First-principles data

Hf2Pt3S7Se3, neutral Se vacancy (site 1 of 3) in a sheet, 30-atom cell / r2SCAN (remark: doubtful) / electron affinity: 4.82 eV
scandium indium zinc selenide ScInZnSe₃ (space group #11), (010) facet, 7.8 Å thick film / HSE06 / electron affinity: 3.20 eV
YScCSe (space group R3m), (11-20) surface, 8.9 Å film / r²SCAN+rVV10 / electron affinity: 3.10 eV
barium cadmium bismuth fluoride BaCdBiF (space group #129), (100) facet, 9.3 Å thick film / GAM / electron affinity: 2.54 eV